DFT results

Re atom occupying an Ti site in amorphous TiN, site average
functional: r²SCAN
remark: not checked against measurements; a learned potential made the glass
ΔE_sub, reference: bulk Re, bulk Ti: 3.41 eV

single Pt-for-Mo substitution in the uppermost atomic plane of Mo(110)
functional: rev-vdW-DF2
remark: this method missed its lab check on pure metals
reaction energy ΔE for host + Pt(s) → Pt-substituted host + Mo(s): -0.93 eV
energy change on moving the impurity to this site from an equivalent site 4.4 Å below the surface: -1.27 eV

Ta in place of one Ti atom 1.8 Å below the Si-terminated C54-TiSi2(111) surface, axes a < b < c
functional: rev-vdW-DF2
remark: this method missed its lab check on pure metals; the clean surface is partly reconstructed
reaction energy ΔE for host + Ta(s) → Ta-substituted host + Ti(s): 0.46 eV
energy change on moving the impurity to this site from an equivalent site 4.7 Å below the surface: 0.15 eV

Cl_Si in NiSi(111) (Ni/Si-terminated, site depth 4.9 Å), lattice parameters b < a < c
functional: RPBE on rescaled rev-vdW-DF2 geometries
remark: the same calculation in rev-vdW-DF2 missed its lab check on pure metals
substitution energy of Cl for Si (Cl referenced to gas-phase HCl minus ½ H2, Si to solid Si): 3.50 eV

F in place of one N atom in the top plane of the TiN(100) surface, relaxed F position: off-site
functional: RPBE on rescaled rev-vdW-DF2 geometries
remark: the same calculation in rev-vdW-DF2 missed its lab check on pure metals
substitution energy (F taken from gaseous HF minus ½ H2, N returned to gaseous NH3 minus 3/2 H2): 0.01 eV
energy change on moving the impurity to this site from an equivalent site 4.3 Å below the surface: -1.42 eV

Pt in place of one Pd atom 4.5 Å below the Pd(111) surface
functional: r²SCAN+rVV10 on rescaled rev-vdW-DF2 geometries
remark: the same calculation in rev-vdW-DF2 missed its lab check on pure metals
reaction energy ΔE for host + Pt(s) → Pt-substituted host + Pd(s): -0.11 eV

CoSi(100) slab with one Al atom substituted at the Co site 0.9 Å below its Co/Si-terminated surface, relaxed Al position: off-site
functional: BEEF-vdW on rescaled rev-vdW-DF2 geometries
remark: the same calculation in rev-vdW-DF2 missed its lab check on pure metals; the clean slab may be magnetic
E_f(Al_Co) vs. solid Al and FM bulk Co: 0.84 eV

Zr substituting for one Si atom at a depth of 1.4 Å in Si-terminated NiSi2(111)
functional: r²SCAN+rVV10 on rescaled rev-vdW-DF2 geometries
remark: the same calculation in rev-vdW-DF2 missed its lab check on pure metals; a host atom moved far off its site
reaction energy ΔE for host + Zr(s) → Zr-substituted host + Si(s): 0.54 eV
energy change on moving the impurity to this site from an equivalent site 4.6 Å below the surface: 0.11 eV

stepped Ru(10-15) with one Ru atom at a depth of 2.3 Å replaced by Hf
functional: rev-vdW-DF2
remark: this method missed its lab check on pure metals
reaction energy ΔE for host + Hf(s) → Hf-substituted host + Ru(s): -1.13 eV
energy change on moving the impurity to this site from an equivalent site 3.9 Å below the surface: -0.22 eV

substitutional P on the Ta site 3.7 Å below the N-terminated ε-TaN(10-11) surface
functional: BEEF-vdW on rescaled rev-vdW-DF2 geometries
remark: the same calculation in rev-vdW-DF2 missed its lab check on pure metals; metastable, as a structure with a displaced host atom lies lower
substitutional impurity formation energy (μ_P set by gaseous PH3 minus 3/2 H2, μ_Ta by bulk solid Ta): 5.20 eV

Sb in place of one Si atom 3.2 Å below the Si-terminated Mo3Si(110) surface
functional: r²SCAN+rVV10 on rescaled rev-vdW-DF2 geometries
remark: the same calculation in rev-vdW-DF2 missed its lab check on pure metals
substitutional impurity formation energy (μ_Sb set by gaseous SbH3 minus 3/2 H2, μ_Si by bulk solid Si): 0.48 eV

I in place of one Si atom 3.8 Å below the Co/Si-terminated CoSi2(110) surface
functional: r²SCAN+rVV10 on rescaled rev-vdW-DF2 geometries
remark: the same calculation in rev-vdW-DF2 missed its lab check on pure metals
substitution energy of I for Si (I referenced to gas-phase HI minus ½ H2, Si to solid Si): 3.82 eV